Calculated properties

r2SCAN meta-GGA predicts that an H atom (neighbours Ga at 1.66 Å (which has 3 O), Ga at 1.79 Å (3 O); nearest O at 2.52 and 2.67 Å) at an O vacancy holding one H (charge 0; as H on metal; the missing O was bonded to 3 Ga; nearest metals Ga at 1.7 Å, Ga at 2.0 Å, Ga at 2.0 Å, Zn at 3.5 Å and Ga at 3.5 Å) in amorphous Ga-Zn oxide (Ga:Zn = 2:1) (remark: not checked against measurements; a learned potential made the glass; this form is never the stable one in HSE06) has a Fermi contact term of the ¹H hyperfine interaction of 138 MHz, a smallest-magnitude principal value of the ¹H hyperfine tensor of 127 MHz, a principal ¹H hyperfine coupling constant of intermediate magnitude of 128 MHz and a ¹H hyperfine interaction along the principal axis of strongest coupling of 159 MHz.

r2SCAN meta-GGA gives an H atom (neighbours Ga at 1.69 Å (which has 3 O), Ga at 1.73 Å (3 O); nearest O at 2.63 and 2.64 Å) at an O vacancy holding one H (charge 0; as H on metal; the missing O was bonded to 1 In and 2 Ga; nearest metals Ga at 1.8 Å, Ga at 2.0 Å, In at 2.4 Å, Zn at 3.3 Å and In at 3.6 Å) in a-InGaZnO (In:Ga:Zn = 1:3:2) (remark: not checked against measurements; a learned potential made the glass; this form is never the stable one in HSE06) a Fermi contact term of the ¹H hyperfine interaction of 18 MHz, a smallest-magnitude principal value of the ¹H hyperfine tensor of 14.4 MHz, a principal ¹H hyperfine coupling constant of intermediate magnitude of 15.2 MHz and a ¹H hyperfine interaction along the principal axis of strongest coupling of 24.5 MHz.

LAK on r2SCAN geometries predicts that an H atom (neighbours Ga at 1.54 Å (which has 3 O); nearest O at 2.86 and 2.87 Å) at an O vacancy holding one H (charge 0; as H on metal; the missing O was bonded to 3 Ga; nearest metals Ga at 1.6 Å, Ga at 1.8 Å, Ga at 2.3 Å, Ga at 3.3 Å and Ga at 3.7 Å) in non-crystalline Ga₂O₃ (remark: not checked against measurements; a learned potential made the glass; this form is never the stable one in HSE06) has a Fermi contact term of the ¹H hyperfine interaction of 102 MHz, a smallest-magnitude principal value of the ¹H hyperfine tensor of 99.0 MHz, a principal ¹H hyperfine coupling constant of intermediate magnitude of 100 MHz and a ¹H hyperfine interaction along the principal axis of strongest coupling of 106 MHz.

LAK on r2SCAN geometries predicts that an H that isn't a hydroxyl's at an O vacancy holding one H (charge 0; with one electron trapped on metals) in a-InGaZnO (In:Ga:Zn = 1:3:6) (remark: not checked against measurements; a learned potential made the glass; such forms are almost never the stable ones; some sites may ionize in a larger cell) has a Fermi contact term for ¹H, mean over the 5 sites bonded to 1 In and 1 Zn of 68 MHz and a ¹H A_iso, averaged over the 7 sites where it is bonded to 2 Zn of 62 MHz.